We ran DFT-PBEsol on Li2Cu2In8AsP3S8 (Pm) and found that its energy of mixing from LiCuIn4As2S4 and LiCuIn4P2S4 in the Pmn21 structure is 1.119 meV/atom.